Simulation summary

crystal; space group; system; method; remark; result
alpha-quartz silica; -; substitutional arsenic on the silicon site adjacent to substitutional germanium on the silicon site, charge 0, spin 1/2, about C1 symmetry, nucleus: Si with 4 O at 1.61 to 1.62 Å, 3.18 Å from the atom with the most spin; HSE06; this charge is never the stable one; "spin-up minus spin-down electron count in the atom's Voronoi cell 0.005 electrons; atomic s spin population ρ_s (PAW sphere) 0.002 electrons; p-projected spin magnetization within the atom's PAW sphere 0.003 electrons; integrated d spin density inside the atomic PAW sphere 0.001 electrons"
gaseous InCl(NH2)2; -; name: diamidochloroindium; ωB97X-D3(BJ); -; "r(In-Cl) 2.325 angstrom; central atom–ligand distance d(In–N) 2.001 angstrom; Cl–In–N interatomic angle 115 degrees; θ(N–In–N) 129 degrees"
indium gallium zinc oxide; R3m; substitutional antimony on the indium site, ordered approximant, net defect charge +2 e; PBEsol (partly with r2SCAN force constants) + T-matrix; "not checked against measurements; the defect's scattering is probably a little low; a weak resonance can come from the cell's size; the real, disordered material conducts heat much less well"; resonance frequency for phonon scattering 2.4 THz
SnHgCa; P63mc; DFT-r2SCAN optimised crystal structure; PBEsol; -; "ballistic conductance per unit area across the (0001) plane 0.0840 ×10¹⁵ S/m²; ballistic conductance per unit area across the (10-10) plane 0.139 ×10¹⁵ S/m²; ballistic conductance per unit area across the (11-20) plane 0.141 ×10¹⁵ S/m²; ballistic conductance per unit area across the (10-11) plane 0.131 ×10¹⁵ S/m²"